Crystal; Space group; System; Functional; Calculated band gap [eV]
TlAgO2; R-3m; +1.2% biaxial strain in the (11-20) plane; DFT-PBEsol; 0.00